Simulation summary

hydroxylated monoclinic HfO2(-111) surface (2.3 terminal OH/nm², 2.3 bridging OH/nm²), N atom (bonded to 2 C and Si, and to Hf of the surface; one of 2 alike) of intact adsorbed SiH2(NEt2)2, coverage 0.57 per nm² by HSE06 ΔSCF on r²SCAN+rVV10 geometries (remark: its lab check passed, but had no case like this) → N 1s BE (vs. E_vac of the adsorbate-free surface, one-point calibration to experiment) 402.90 eV